Calculated properties

formula  case  functional  new-bond Al–N Wiberg index
first intermediate in the aqueous cleavage of the Al-O bond of Al(OH)2(H2O)-OSi(OH)3 (a cluster model of a silicate of Al) by NH3  3 further explicit waters, etchant at 1 mol/L, a path on which the metal first binds the new group; at this point: with the bond whole and a new group other than water on the metal  ωB97M-V/SMD//B3LYP-D4  0.35